Simulation summary

Sc$_3$AlN$_4$ [P2/c, monoclinic] was studied in DFT (PBEsol), where its ΔE vs. I4/mmm order equals -22.25 meV atom⁻¹. Within DFT (r2SCAN), Ta$_3$NbC$_4$ [Pmmm, orthorhombic] (remark: doubtful: it includes the strain energy of another functional's geometry) is found to have a ΔE vs. I4/mmm order of -0.572 meV atom⁻¹. ZnCd2F2Br4 [Immm] was studied in DFT (LDA), where its ΔE vs. I4/mmm order equals -51.69 meV atom⁻¹. Within DFT (r2SCAN), Co$_2$NiSi$_6$ [Cmcm, orthorhombic] (remark: doubtful: it includes the strain energy of another functional's geometry) is found to have a ΔE vs. I4/mmm order of -3.454 meV atom⁻¹. Within SCAN, In$_3$PSb$_2$ [Cmcm, orthorhombic] (remark: doubtful: it includes the strain energy of another functional's geometry) is found to have a ΔE vs. I4/mmm order of -19.00 meV atom⁻¹. Pb$_3$STe$_2$ [Cmmm, orthorhombic] was studied in r2SCAN+rVV10 (remark: doubtful: it includes the strain energy of another functional's geometry), where its ΔE vs. I4/mmm order equals 13.37 meV atom⁻¹. Within DFT (PBE), SnCd2F6 [Cmcm] is found to have a ΔE vs. I4/mmm order of -3.021 meV atom⁻¹. Within EAM (force field), FeNi2 [Cmmm] is found to have a ΔE vs. I4/mmm order of -10.59 meV atom⁻¹. CoNi$_2$Si$_6$ [Cmcm, orthorhombic] was studied in PET-OMat-S (machine-learned potential), where its ΔE vs. I4/mmm order equals -1.777 meV atom⁻¹. Within r2SCAN0, YSc2AlN4 [Cccm] (remark: doubtful: it includes the strain energy of another functional's geometry) is found to have a ΔE vs. I4/mmm order of 31.18 meV atom⁻¹. Within SevenNet-l3i5 (machine-learned potential), Pb$_4$S$_3$Se [Cmmm, orthorhombic] is found to have a ΔE vs. I4/mmm order of -0.957 meV atom⁻¹. ZrTi2N3 [Cmmm] was studied in MS2 (remark: doubtful: it includes the strain energy of another functional's geometry), where its ΔE vs. I4/mmm order equals 7.346 meV atom⁻¹. Within DFT (PBEsol), YSc$_2$InN$_4$ [Cccm, orthorhombic] is found to have a ΔE vs. I4/mmm order of -25.09 meV atom⁻¹ and a direction-averaged hole mass m$_h$ (harmonic mean) of 0.355 m0. Within optB88-vdW, HfZr$_2$TiN$_4$ [Cmme, orthorhombic] (remark: doubtful: it includes the strain energy of another functional's geometry) is found to have a ΔE vs. I4/mmm order of -6.523 meV atom⁻¹.